First-principles data

MS-B86bl predicts that Ag4Au5Cu [P2/m] (remark: doubtful: it includes the strain energy of another functional's geometry) has an enthalpy of mixing ΔH_mix from the P2/m end members Ag9Cu and Au9Cu of -67.53 meV atom⁻¹.